According to DFT (r2SCAN), In3La2Si2 (C2/m) has a density of states at the Fermi level of 0.35 per eV per atom.

At the DFT (r2SCAN) level, Au7GaSr2 (P-4m2) shows an interband ε2 at 0.5 eV of 90, an interband ε2 at 0.75 eV of 64, an interband ε2 at 1 eV of 33, an interband ε2 at 1.25 eV of 21, an interband ε2 at 1.5 eV of 14 and an interband ε2 at 2 eV of 9.0.

According to DFT (r2SCAN), Au8Ga2Mn (P-1) has a ⟨q_Bader⟩(Mn) of 1.09 e, a ⟨q_Bader⟩(Au) of -0.33 e and a ⟨q_Bader⟩(Ga) of 0.78 e.

According to r²SCAN+rVV10, LaMgRbS3 (Cmcm) has an electron m* (∥ a) of 0.57 m_0, an electron mass parallel to the b-axis of 1.2 m_0 and an electron effective mass along [001] of 1.2 m_0.

At the DFT (r2SCAN) level, GdIrK2O6 (Fm-3m) shows an interband ε2 at 0.5 eV of 0.81, an interband ε2 at 0.75 eV of 0.23, an interband ε2 at 1 eV of 0.34, an interband ε2 at 1.25 eV of 4.6, an interband ε2 at 1.5 eV of 5.2 and an interband ε2 at 2 eV of 8.4.

At the DFT (r2SCAN) level, Sr2Ca2In2N (I41/amd) shows an interband ε2 at 0.5 eV of 2.3, an interband ε2 at 0.75 eV of 5.4, an interband ε2 at 1 eV of 7.5, an interband ε2 at 1.25 eV of 12, an interband ε2 at 1.5 eV of 18 and an interband ε2 at 2 eV of 15.

According to r²SCAN+rVV10, Se4Sn2Zn (C2) has a mean atoms-in-molecules (AIM) basin volume for Zn of 14.9 Å³, a mean atoms-in-molecules (AIM) basin volume for Sn of 23.5 Å³ and a mean atoms-in-molecules (AIM) basin volume for Se of 34.3 Å³.

According to r²SCAN+rVV10 shifted to the HSE06 gap, Np2Se6Tl3Y (C2/m) has a calculated absorption onset energy minus bandgap of 0.55 eV, a threshold energy for direct absorption of 10 per micrometer of 2.33 eV, a direct contribution to the absorption coefficient at 589 nm of 0.00 per μm and a theoretical maximum power conversion efficiency of a 0.5 μm thick solar cell from direct absorption of 12.1 %.